Computed values

[r2SCAN+rVV10] Cu2CdSnSeTe3 (Cm) (remark: doubtful: it includes the strain energy of another functional's geometry): energy of formation = -0.28 eV per atom
[r2SCAN+D3(BJ)-ATM] monoclinic Ga4Ba2PSe7 (No. 3), long dopant–dopant distance (remark: doubtful: it includes the strain energy of another functional's geometry): interaction energy of the pair (negative for attraction) = -0.003 eV
[r2SCAN] Ga2NAs (Pm), O substituting for N (site 3 of 3), 1 in 6: density of states within about 0.4 eV of the Fermi level = 0.136 states/eV per atom
[PBEsol] monoclinic ordered Cd0.75Zn0.25Se0.5Te0.5 (No. 6): calculated widest gap near the Fermi level = 0.447 eV, calculated gap between filled and empty levels = 0.447 eV
[LDA] monoclinic In2Ag2GeO6 (No. 12), (010) face, 9.5 Å thin film (remark: doubtful: it includes the strain energy of another functional's geometry): surface energy = 1.23 J/m²
[HSE12s] AlB2PAs2 (Imm2), (100) surface, 5.3 Å film: calculated smallest direct gap = 0.520 eV
[LAK] BaSi2 (P4332), Zr substituting for Ba, 1 in 8: calculated gap between filled and empty levels = 0.110 eV
[HSEsol] monoclinic AuLaO3 (No. 11), (100) face, 7.6 Å thin film: ionization potential = 5.24 eV